Computed values

Calculations on the Au(Si)-Ga(Si) complex in diamond cubic Si (charge -1, spin 1/2, about Cs symmetry, nucleus: Si with 3 Si at 2.34 to 2.37 Å and 1 Ga at 2.39 Å, 4.49 Å from the atom with the most spin, mean of 2 alike) with HSE06 (remark: the isotropic part lacks core polarization) yield a smallest-magnitude principal value of the ²⁹Si hyperfine tensor of -9.51 MHz, a ²⁹Si principal hyperfine coupling constant (intermediate in magnitude) of -9.63 MHz and a ²⁹Si principal hyperfine coupling constant of largest magnitude of -17.9 MHz.